First-principles data

When triclinic Y3Ba4F17 in P1, #1 is calculated with DFT-r2SCAN, the mean Bader basin volume (Ba) is 22.6 Å³, the mean Bader basin volume (Y) is 11.7 Å³ and the mean Bader basin volume (F) is 13.7 Å³.

We ran DFT-r2SCAN on monoclinic Ir3MgP2 in C2/m, #12 and found that its mean Bader basin volume (Mg) is 5.9 Å³, its mean Bader basin volume (Ir) is 18.9 Å³ and its mean Bader basin volume (P) is 14.0 Å³.

We ran r2SCAN+rVV10 on monoclinic C5N5S3Cl in P21/c, #14 and found that its mean Bader basin volume (C) is 7.8 Å³, its mean Bader basin volume (N) is 16.2 Å³, its mean Bader basin volume (S) is 24.5 Å³ and its mean Bader basin volume (Cl) is 27.1 Å³.

When orthorhombic Au2CuCa2 in Immm, #71 is calculated with DFT-r2SCAN, the mean Bader basin volume (Ca) is 14.3 Å³, the mean Bader basin volume (Cu) is 20.3 Å³ and the mean Bader basin volume (Au) is 30.9 Å³.

When cubic WNaRb2F6 in Fm-3m, #225 is calculated with r2SCAN+U, the mean Bader basin volume (Rb) is 24.4 Å³, the mean Bader basin volume (Na) is 7.6 Å³, the mean Bader basin volume (W) is 13.3 Å³ and the mean Bader basin volume (F) is 15.2 Å³.

When monoclinic ZnRhLa2 in P21/m, #11 is calculated with DFT-r2SCAN, the mean Bader basin volume (La) is 25.3 Å³, the mean Bader basin volume (Rh) is 27.8 Å³ and the mean Bader basin volume (Zn) is 25.0 Å³.

When AgSeS in R3m is calculated with DFT-r2SCAN, the mean Bader basin volume (Ag) is 18.5 Å³, the mean Bader basin volume (Se) is 26.3 Å³ and the mean Bader basin volume (S) is 24.0 Å³.

When cubic indium metal in Im-3m, #229 is calculated with DFT-r2SCAN, the mean Bader basin volume (In) is 26.6 Å³.

When orthorhombic IrLa in Cmcm, #63 is calculated with DFT-r2SCAN, the mean Bader basin volume (La) is 21.4 Å³ and the mean Bader basin volume (Ir) is 26.6 Å³.

When orthorhombic Pd3Ni2Ti3 in Immm, #71 is calculated with DFT-r2SCAN, the mean Bader basin volume (Ti) is 10.1 Å³, the mean Bader basin volume (Ni) is 13.0 Å³ and the mean Bader basin volume (Pd) is 18.8 Å³.

We ran DFT-r2SCAN on hexagonal CrNbB4 in P6/mmm, #191 and found that its mean Bader basin volume (Nb) is 11.3 Å³, its mean Bader basin volume (Cr) is 8.5 Å³ and its mean Bader basin volume (B) is 8.0 Å³.

When orthorhombic ThCeKTe6 in Amm2, #38 is calculated with r2SCAN+rVV10, the mean Bader basin volume (K) is 22.5 Å³, the mean Bader basin volume (Ce) is 21.2 Å³, the mean Bader basin volume (Th) is 23.0 Å³ and the mean Bader basin volume (Te) is 41.1 Å³.

When Zr2Br3Cl in Pmn21 is calculated with r2SCAN+rVV10, the mean Bader basin volume (Zr) is 15.8 Å³, the mean Bader basin volume (Br) is 30.7 Å³ and the mean Bader basin volume (Cl) is 27.1 Å³.

When BaRhSiN in P4/nmm is calculated with DFT-r2SCAN, the mean Bader basin volume (Ba) is 24.9 Å³, the mean Bader basin volume (Rh) is 20.8 Å³, the mean Bader basin volume (Si) is 8.9 Å³ and the mean Bader basin volume (N) is 19.1 Å³.

When monoclinic AgTl2K3Br6 in C2/m, #12 is calculated with r2SCAN+rVV10, the mean Bader basin volume (K) is 21.8 Å³, the mean Bader basin volume (Tl) is 32.4 Å³, the mean Bader basin volume (Ag) is 22.1 Å³ and the mean Bader basin volume (Br) is 40.9 Å³.

We ran DFT-r2SCAN on tetragonal GaIr2SrSi in P4/nmm, #129 and found that its mean Bader basin volume (Sr) is 16.3 Å³, its mean Bader basin volume (Ir) is 24.2 Å³, its mean Bader basin volume (Ga) is 14.1 Å³ and its mean Bader basin volume (Si) is 11.4 Å³.

When monoclinic Rb6I3BrCl2 in C2/m, #12 is calculated with r2SCAN+rVV10, the mean Bader basin volume (Rb) is 29.9 Å³, the mean Bader basin volume (I) is 61.9 Å³, the mean Bader basin volume (Br) is 49.0 Å³ and the mean Bader basin volume (Cl) is 42.1 Å³.

We ran DFT-r2SCAN on monoclinic Zr8C2N in C2/m, #12 and found that its mean Bader basin volume (Zr) is 19.7 Å³, its mean Bader basin volume (C) is 15.4 Å³ and its mean Bader basin volume (N) is 12.3 Å³.

We ran r2SCAN+U on triclinic FeAgO4 in P-1, #2 and found that its mean Bader basin volume (Ag) is 14.8 Å³, its mean Bader basin volume (Fe) is 7.4 Å³ and its mean Bader basin volume (O) is 12.2 Å³.

When monoclinic Au5Mg2 in C2/c, #15 is calculated with DFT-r2SCAN, the mean Bader basin volume (Mg) is 5.6 Å³ and the mean Bader basin volume (Au) is 22.2 Å³.

We ran DFT-r2SCAN on hexagonal PtY2Si3 in P6/mmm, #191 and found that its mean Bader basin volume (Y) is 15.3 Å³, its mean Bader basin volume (Pt) is 27.9 Å³ and its mean Bader basin volume (Si) is 19.5 Å³.

When Sc3Ir2Au in P4/mmm is calculated with DFT-r2SCAN, the mean Bader basin volume (Sc) is 10.0 Å³, the mean Bader basin volume (Ir) is 24.7 Å³ and the mean Bader basin volume (Au) is 25.7 Å³.

We ran DFT-r2SCAN on ZnSbF5 in P21/c and found that its mean Bader basin volume (Zn) is 8.9 Å³, its mean Bader basin volume (Sb) is 17.9 Å³ and its mean Bader basin volume (F) is 14.2 Å³.

We ran DFT-r2SCAN on ScNbPd2Sn2 in Pmn21 and found that its mean Bader basin volume (Sc) is 11.7 Å³, its mean Bader basin volume (Nb) is 16.4 Å³, its mean Bader basin volume (Pd) is 23.0 Å³ and its mean Bader basin volume (Sn) is 24.8 Å³.

We ran r2SCAN+rVV10 on trigonal SnLaCsBr6 in P312, #149 and found that its mean Bader basin volume (Cs) is 40.9 Å³, its mean Bader basin volume (La) is 22.0 Å³, its mean Bader basin volume (Sn) is 23.6 Å³ and its mean Bader basin volume (Br) is 44.5 Å³.

When monoclinic VNbO5 in P21/c, #14 is calculated with DFT-r2SCAN, the mean Bader basin volume (Nb) is 9.0 Å³, the mean Bader basin volume (V) is 7.8 Å³ and the mean Bader basin volume (O) is 17.2 Å³.

When rhombohedral RhPtO2 in R-3m, #166 is calculated with DFT-r2SCAN, the mean Bader basin volume (Pt) is 18.4 Å³, the mean Bader basin volume (Rh) is 11.2 Å³ and the mean Bader basin volume (O) is 8.9 Å³.

We ran DFT-r2SCAN on LaZr2Pt2 in I4/mmm and found that its mean Bader basin volume (La) is 24.5 Å³, its mean Bader basin volume (Zr) is 15.6 Å³ and its mean Bader basin volume (Pt) is 31.0 Å³.

We ran r2SCAN+rVV10 on C12H8Cl2CuN4 in P21/c and found that its mean Bader basin volume (Cu) is 10.4 Å³, its mean Bader basin volume (C) is 10.4 Å³, its mean Bader basin volume (N) is 17.5 Å³, its mean Bader basin volume (H) is 5.8 Å³ and its mean Bader basin volume (Cl) is 28.4 Å³.

When Ga7BN8 in Cm is calculated with DFT-r2SCAN, the mean Bader basin volume (Ga) is 9.0 Å³, the mean Bader basin volume (B) is 2.2 Å³ and the mean Bader basin volume (N) is 13.0 Å³.

When monoclinic CrMnTlSe3 in P21/m, #11 is calculated with DFT-r2SCAN, the mean Bader basin volume (Tl) is 31.5 Å³, the mean Bader basin volume (Mn) is 13.1 Å³, the mean Bader basin volume (Cr) is 11.2 Å³ and the mean Bader basin volume (Se) is 30.1 Å³.

When trigonal AgCsGeF6 in P312, #149 is calculated with DFT-r2SCAN, the mean Bader basin volume (Cs) is 38.0 Å³, the mean Bader basin volume (Ag) is 22.1 Å³, the mean Bader basin volume (Ge) is 5.5 Å³ and the mean Bader basin volume (F) is 15.9 Å³.